Compound	Symmetry	Functional	Direct absorption edge (α = 1 μm⁻¹) [eV]	Theoretical onset energy in excess of the band gap E_g [eV]	Direct absorption edge (α = 10 μm⁻¹) [eV]	Direct contribution to the absorption coefficient at 589 nm [per μm]	Ideal solar cell efficiency for a 0.5 μm thick absorber with direct absorption only [%]
Cs2BeF4	Pnma	r2SCAN shifted to the HSE06 gap	9.43	0.37	10.10	0.00	0.0
BiCaRbI₆	P312	r2SCAN+rVV10 shifted to the HSE06 gap	3.59	0.02	3.74	0.00	0.9
UK₂As₂O₉	Pmmn	r2SCAN shifted to the HSE06 gap	4.98	0.27	5.87	0.00	0.0
TcLiKF₆	P3̄1c	r2SCAN shifted to the HSE06 gap	5.94	1.46	7.44	0.00	0.0
SrNaRbCl₄	P2₁/m	r2SCAN+rVV10 shifted to the HSE06 gap	6.14	0.09	7.23	0.00	0.0
Mo₃KCs₂F₁₂	R3̄m	r2SCAN+U shifted to the HSE06 gap	4.46	1.16	7.44	0.00	0.1
VMgBr₄	P2/m	r2SCAN+U+rVV10 shifted to the HSE06 gap	4.49	0.15	5.67	0.00	0.0
CrK₅Cl₈	Cmmm	r2SCAN+U+rVV10 shifted to the HSE06 gap	4.57	0.30	4.79	0.00	0.0